DFT results

Cd2HgZn3S6 (P3m1), +1% biaxial strain in the (10-10) plane by GGA-PBEsol → min. optical phonon freq. at Γ (imag. as negative) 24.39 cm^-1
lanthanum aluminum germanide (LaAlGe) (I4_1md), on the lattice of LaNiGe by PET-OMat-S (machine-learned potential) → min. optical phonon freq. at Γ (imag. as negative) 99.72 cm^-1
TaNi5Al4 (P4/mmm) by HSE06 → min. optical phonon freq. at Γ (imag. as negative) 78.18 cm^-1
CsRb4Cl5 (Immm) by GGA-PBEsol → min. optical phonon freq. at Γ (imag. as negative) 35.05 cm^-1, mean high-frequency relative permittivity 2.416, long-wavelength refractive index n∞ averaged over polarisation directions 1.554
Mg4TaO5 (I4/m) by r²SCAN → min. optical phonon freq. at Γ (imag. as negative) 162.9 cm^-1
BaAu2SnS4 (I222) by GGA-PBEsol → min. optical phonon freq. at Γ (imag. as negative) 38.35 cm^-1
Sr3FeNb2O9 (P-3m1) by GGA-PBEsol → min. optical phonon freq. at Γ (imag. as negative) -52.83 cm^-1
TiS2 (P42/mnm), at 6 GPa by PET-MAD-S 1.6 (machine-learned potential) → min. optical phonon freq. at Γ (imag. as negative) -48.42 cm^-1
1T-hafnium(IV) selenide (P-3m1), +1.6% uniaxial strain along [1-100], other dimensions held by LDA → min. optical phonon freq. at Γ (imag. as negative) 98.24 cm^-1
NbInPb (Cmcm) by PET-OMAD-S (machine-learned potential) → min. optical phonon freq. at Γ (imag. as negative) 56.91 cm^-1
sulfurous oxychloride (SOCl2) (P2_1/m) by MACE-MPA-0+D3(BJ) (machine-learned potential) (remark: doubtful: it relaxed to a cell whose proportions differ from the given one's by over 8%) → min. optical phonon freq. at Γ (imag. as negative) 26.35 cm^-1
Ca3SbBr3 (Pm-3m) by r²SCAN → min. optical phonon freq. at Γ (imag. as negative) 48.56 cm^-1
BaNi3 (R-3m), +1% uniaxial strain along [0001] by PET-OMat-S (machine-learned potential) → min. optical phonon freq. at Γ (imag. as negative) 49.62 cm^-1
Na2Bi2O2SSe (P4mm), -1.5% uniaxial strain along [001] by r2SCAN+D4 → min. optical phonon freq. at Γ (imag. as negative) -36.31 cm^-1, mean high-frequency relative permittivity 7.269, long-wavelength refractive index n∞ averaged over polarisation directions 2.696
BaIn2S2Se2 (Cccm) by r²SCAN → min. optical phonon freq. at Γ (imag. as negative) 42.79 cm^-1, mean high-frequency relative permittivity 5.186, long-wavelength refractive index n∞ averaged over polarisation directions 2.277
Cd5S4Se (Cm), +1.5% uniaxial strain along [010] by GGA-PBEsol → min. optical phonon freq. at Γ (imag. as negative) 41.17 cm^-1